First-principles data

## C13H11F6N4P (P21/m)
r2SCAN+rVV10 results
mean atoms-in-molecules (AIM) charge on C: 0.38 e
mean atoms-in-molecules (AIM) charge on H: 0.12 e
mean atoms-in-molecules (AIM) charge on P: 4.00 e
mean atoms-in-molecules (AIM) charge on N: -1.32 e
mean atoms-in-molecules (AIM) charge on F: -0.83 e

## CsIn(HPO4)2 (P-1)
r²SCAN results
mean atoms-in-molecules (AIM) charge on Cs: 0.92 e
mean atoms-in-molecules (AIM) charge on In: 2.14 e
mean atoms-in-molecules (AIM) charge on H: 0.66 e
mean atoms-in-molecules (AIM) charge on P: 3.88 e
mean atoms-in-molecules (AIM) charge on O: -1.52 e